Simulation summary

1. orthorhombic Ti3Pt2NiSi3 (space group Imm2), neutral point defect Ti_Pt, vs. pure elements, 36 atoms/cell: MACE-MPA-0 (machine-learned potential) ΔEf 3.91 eV
2. tetragonal La7Bi2SbN2 (space group I4/mmm), neutral point defect V_La (site 1 of 3), vs. pure elements, 24 atoms/cell: r2SCAN+D4 ΔEf 0.42 eV